Within r²SCAN+rVV10, a gain peak (mostly the O-H stretch of hydrogen-bonded OH bonded to Si) in the infrared difference spectrum (after less before, reacting groups only, field normal to the surface, 20 cm-1 line width) of the step O-HfI3* + H2S → O-HfI2(SH)* + HI (earlier: HfI4 binds at O-H and loses I as HI) on alpha-cristobalite SiO2 (101) surface carrying 4.9 × 10¹⁴ single silanols/cm² (1.6 nm² surface cell) (remark: such values missed their lab check in r2SCAN+rVV10; the product may have lower forms) is found to have a harmonic wavenumber of 3424 cm-1.